Calculated properties

When the (11-22) surface of C40 TaSi2 in P6422 is calculated with r²SCAN, the surface formation energy is 2.29 J/m2.
We ran r2SCAN+rVV10 on MgTeS3 (11-20) in R3c and found that its surface formation energy is 0.47 J/m2.
When HfTa3Ir4Sn4 (221) in P-43m is calculated with r²SCAN, the surface formation energy is 2.11 J/m2.
When PtSiS (110) in P213 is calculated with r2SCAN+D4, the surface formation energy is 1.72 J/m2.
We ran r²SCAN on La3Cu3BiSb3 (01-12) in R3c (remark: may be polar) and found that its surface formation energy is 1.00 J/m2.
When TlPdF5 (100) in P212121 is calculated with r²SCAN, the surface formation energy is 0.11 J/m2.
We ran r²SCAN on TiPdPb (331) in Fmm2 (remark: may be polar) and found that its surface formation energy is 1.36 J/m2.
We ran r2SCAN+rVV10 on the (111) surface of Cs2Te2S in Pnma and found that its surface formation energy is 0.27 J/m2.
We ran r2SCAN+rVV10 on the (0001) surface of MgSb2Te4 in R-3m and found that its surface formation energy is 0.16 J/m2.
We ran r2SCAN+rVV10 on the (101) surface of InGe2P in Pmn21 (remark: may be polar) and found that its surface formation energy is 1.05 J/m2.
When MoRuB4 (001) in Pmmn is calculated with r²SCAN, the surface formation energy is 3.00 J/m2.
We ran r2SCAN+rVV10 on Ba6SrBi3F8 (102) in Pbam and found that its surface formation energy is 0.65 J/m2.
We ran r²SCAN on VSi2 (311) in F222 and found that its surface formation energy is 2.12 J/m2.
We ran r²SCAN on beta-ZnMoO4 (010) and found that its surface formation energy is 0.40 J/m2.
We ran r²SCAN on the (010) surface of Ca2HfO4 in Pbam and found that its surface formation energy is 1.33 J/m2.
When RuRhIrZnGa2Ge2 (102) in Pnn2 is calculated with r²SCAN, the surface formation energy is 1.69 J/m2.
We ran r2SCAN+U on Ni2Mn2Cr2O9 (01-13) in P-3c1 and found that its surface formation energy is 1.63 J/m2.
We ran r²SCAN on Cs4MgBi2 (10-17) in R-3m and found that its surface formation energy is 0.17 J/m2.
When K4Zn2Sn12Ge9 (112) in P42/mmc is calculated with r²SCAN (remark: may be polar), the surface formation energy is 0.62 J/m2.
When Ca6La6ScAl12Hf6SbO48 (02-21) in R-3 is calculated with r²SCAN (remark: may be polar), the surface formation energy is 1.60 J/m2.
When Tl2SrTiSe4 (012) in P21212 is calculated with r2SCAN+rVV10, the surface formation energy is 0.39 J/m2.
We ran r2SCAN+rVV10 on the (010) surface of HfNbO4 in Cmmm and found that its surface formation energy is 1.12 J/m2.
We ran r²SCAN on BaLaAg2O4 (103) in P4/mmm and found that its surface formation energy is 0.65 J/m2.
We ran r²SCAN on the (010) surface of Li2Cd3SiTe3S3 in P1 and found that its surface formation energy is 0.26 J/m2.
We ran r²SCAN on the (116) surface of AgInGaAsS2 in Imm2 and found that its surface formation energy is 0.43 J/m2.
When In8AsP7 (110) in F-43m is calculated with r2SCAN+rVV10, the surface formation energy is 0.83 J/m2.
When the (210) surface of RbBiF4 in Pnma is calculated with r²SCAN, the surface formation energy is 0.35 J/m2.
When chalcopyrite GaAlAs2 (211) in I-42d is calculated with r2SCAN+rVV10, the surface formation energy is 1.07 J/m2.
When LiFeSi2 (210) in Fm-3m (spin-unpolarized) is calculated with r²SCAN, the surface formation energy is 1.00 J/m2.
We ran r2SCAN+rVV10 on Sb2TeS2 (201) in Pnma and found that its surface formation energy is 0.23 J/m2.
When Li2CaSi4S4 (0001) in P-3m1 is calculated with r²SCAN, the surface formation energy is 0.17 J/m2.
When VO2Cl (201) in Pnma is calculated with r2SCAN+rVV10, the surface formation energy is 0.19 J/m2.